Computed values

| Formula | Space group | Theory | Result |
|---|---|---|---|
| Na$_{3}$Y$_{3}$PdO$_{8}$ | #166 | hybrid DFT (HSE06) | theoretical E$_{g}$^dir 3.22 eV; theoretical band gap including spin-orbit coupling 3.20 eV |
| Rb$_{3}$Cd$_{2}$MnF$_{9}$ | #164 | hybrid DFT (HSE06) | theoretical E$_{g}$^dir 3.72 eV |
| Cs$_{2}$MnAuS$_{4}$ | #38 | hybrid DFT (HSE06) | theoretical E$_{g}$^dir 2.41 eV; theoretical band gap including spin-orbit coupling 2.40 eV |
| C17H13BrN4O2 | P-1 | r2SCAN+rVV10 | theoretical E$_{g}$^dir 2.70 eV |